At the r²SCAN+rVV10 level, orthorhombic LiTlCd2Te4 (lithium thallium cadmium telluride) (space group Pmn2_1) shows a net magnetic moment μ of 0.0 Bohr magnetons per atom.
According to DFT (r2SCAN), tetragonal Ta2Re5GeB2 (space group P4/mbm) has a net magnetic moment μ of 0.0 Bohr magnetons per atom.
According to DFT (r2SCAN), Sr2CoMoO6 (space group I4/m) (remark: the magnetic order is undecided) has a net magnetic moment μ of 0.0 Bohr magnetons per atom.
At the r²SCAN+rVV10 level, Li6Ag4Cd2In7AsSe4S16 (space group I-4) shows a net magnetic moment μ of 0.0 Bohr magnetons per atom.
At the DFT (r2SCAN) level, orthorhombic Zr3NbMoMnGe3 (space group Immm) shows a net magnetic moment μ of 0.0 Bohr magnetons per atom.
According to optB86b-vdW, tetragonal lanthanum bismuthide (LaBi) (space group I4/mmm) has a net magnetic moment μ of 0.0 Bohr magnetons per atom.
At the DFT (r2SCAN) level, orthorhombic CdZnS2 (cadmium zinc sulfide) (space group Pna2_1) shows a net magnetic moment μ of 0.0 Bohr magnetons per atom.
According to DFT (r2SCAN), hexagonal Rb3Bi7O9Te3 (space group P6_3) has a net magnetic moment μ of 0.0 Bohr magnetons per atom.
According to r²SCAN+rVV10, tetragonal Li4Au intermetallic (space group I4/m) has a net magnetic moment μ of 0.0 Bohr magnetons per atom.
At the r²SCAN+rVV10 level, orthorhombic Pb5Ti4O13 (lead titanium oxide) (space group Pmmn) shows a net magnetic moment μ of 0.0 Bohr magnetons per atom.
According to r²SCAN+rVV10, monoclinic PdTe5 (palladium telluride) (space group P2/m) has a net magnetic moment μ of 0.0 Bohr magnetons per atom.
At the DFT (r2SCAN) level, monoclinic Si2SeS3 (space group P2_1/c) shows a net magnetic moment μ of 0.0 Bohr magnetons per atom.
At the r²SCAN+rVV10 level, monoclinic titanium trisulfide (TiS3) (space group P2_1/m) shows a net magnetic moment μ of 0.0 Bohr magnetons per atom.
At the hybrid DFT (HSE06) level, monoclinic Li12Nb2Sb2O15(O2) (space group Cm) shows a net magnetic moment μ of 0.0 Bohr magnetons per atom.
At the DFT (r2SCAN) level, monoclinic tin tungstate (SnWO4) (space group P2_1/c) shows a net magnetic moment μ of 0.0 Bohr magnetons per atom.
According to optB86b-vdW, tetragonal Hf3Bi2 intermetallic (space group I4/mmm) has a net magnetic moment μ of 0.0 Bohr magnetons per atom.
According to r²SCAN+U, monoclinic Ho5Mn2O12 (holmium manganese oxide) (space group C2/m) (remark: 4f moments left out) has a net magnetic moment μ of 0.3 Bohr magnetons per atom.
According to revTPSS, cubic Mg4Rh7As6 (magnesium rhodium arsenide) (space group Im-3m) has a net magnetic moment μ of 0.0 Bohr magnetons per atom.
At the r²SCAN+U level, hexagonal molybdenum trioxide (MoO3) (space group P6_3cm) shows a net magnetic moment μ of 0.0 Bohr magnetons per atom.
According to r²SCAN+rVV10, monoclinic strontium tellurite (SrTeO3) (space group P2_1/c) has a net magnetic moment μ of 0.0 Bohr magnetons per atom.
At the r²SCAN+rVV10 level, PbS (space group Pnma) shows a net magnetic moment μ of 0.0 Bohr magnetons per atom.
According to DFT (r2SCAN), Ca3O(CO4) (space group I4/mcm) has a net magnetic moment μ of 0.0 Bohr magnetons per atom.
At the DFT (r2SCAN) level, orthorhombic Mg2CdZn2S5 (magnesium cadmium zinc sulfide) (space group Pmm2) shows a net magnetic moment μ of 0.0 Bohr magnetons per atom.
At the DFT (r2SCAN) level, trigonal Li4PtAg4Sn3 intermetallic (space group P3m1) shows a net magnetic moment μ of 0.0 Bohr magnetons per atom.